Q: What does a mean-field microkinetic model on r2SCAN+rVV10//rev-vdW-DF2 (worse than guessing on published processes) give for thermal ALD of Ir on Ir(111) using sequential exposures to Ir(acac)(CO)2, O2 and H2 (doses: 10 Pa for 2 s then 100 Pa for 10 s then 100 Pa for 10 s, with 5 s purges, acac: acetylacetonate) (remark: this model missed its lab check; the model has no sink for the precursor's carbon, so any that stays limits growth; unlimited, CVD-like growth from an endless supply of gas, with solid C favoured)?
A: The net areal density of Ir atoms added per cycle at 400 °C is 10 atoms/nm².

Task: estimate the a mean-field microkinetic model on rev-vdW-DF2 (worse than guessing on published processes) result for a thermal ALD recipe for IrSi (pulse order: Ir(acetylacetonate)3, SiH3Cl) on IrSi(011) with Si surface termination (b < a < c cell) (doses: 10 Pa for 2 s then 100 Pa for 10 s, with 5 s purges, acac: acetylacetonate) (remark: this model missed its lab check; growth from the precursor alone may be false; the model has no sink for the precursor's carbon, so any that stays limits growth; some by-products' volatility is assumed; by-products leave only because the model's crowding weakens their binding; unlimited, CVD-like growth from an endless supply of gas, off the film's composition, with solid SiO2 favoured).
Answer: net areal density of Ir atoms added per cycle at 400 °C 60 atoms/nm² and net areal density of Si atoms added per cycle at 400 °C 100 atoms/nm²